compound	case	method	remark	result
a-MoO<sub>3</sub> with 4.1 OH/nm² (Mo native oxide model)	reaction O-H* + MoCl5 → O-MoCl4* + HCl at a full inhibitor layer of aniline (bound by aniline + OH* → C6H6N* + H2O; 2.7 per nm²), in-plane cell area 1.46 nm²	rev-vdW-DF2//r2SCAN+rVV10	not checked against measurements; a structure isn't fully relaxed; one patch of a glass that a learned potential made	ΔE<sub>rxn</sub> (separated reactants → adsorbed products) -0.91 eV
ScBr<sub>2</sub>* + H* → ScBr* + HBr* on Al<sub>3</sub>Sc(111) (Al/Sc termination)	-	r2SCAN+rVV10//rev-vdW-DF2	this method puts whole depositions too far uphill	reaction energy for separately adsorbed reactants and products 2.92 eV
the reaction H2O* → OH* + H* on Ru(10-15) precovered with 1.8 acac per nm²	1.69 nm² cell, acac: acetylacetonate	optB88-vdW//rev-vdW-DF2	not checked against measurements	reaction energy for separately adsorbed reactants and products -0.47 eV
non-crystalline HfO<sub>2</sub> with 6.7 surface OH groups per square nanometer	reaction O-H* + AsH3 → O-AsH2* + H2, in-plane cell area 1.19 nm²	optB88-vdW//r2SCAN+rVV10	not checked against measurements; one patch of a glass that a learned potential made	ΔE<sub>rxn</sub> (separated reactants → adsorbed products) 0.20 eV; reaction energy from the separated reactants to the separated products 0.30 eV; energy of desorption of the volatile product 0.11 eV